We ran optB88-vdW//rev-vdW-DF2 on breakdown of Al(CH3)Br already adsorbed on molybdenum (111) into AlBr* and CH3* (remark: this method puts whole depositions too far uphill) and found that its ΔE_rxn (species adsorbed separately) is -0.05 eV. We ran rev-vdW-DF2//r2SCAN+rVV10 on the reaction Ru(acac)2(CO)2 → Ru(acac)(CO)2* + acac* (Ru(acac)2(CO)2 = bis(acetylacetonato)dicarbonylruthenium) at a full inhibitor layer of (dimethylamino)trimethylsilane (bound by SiMe3(NMe2) → SiC5H14N* + ½ H2; 1.9 per nm²) on clean Ru(0001) surface (1.57 nm² surface unit cell) (remark: not checked against measurements; the inhibitors move aside, over an unknown barrier) and found that its reaction energy before product desorption, relative to the separated reactants is -0.16 eV.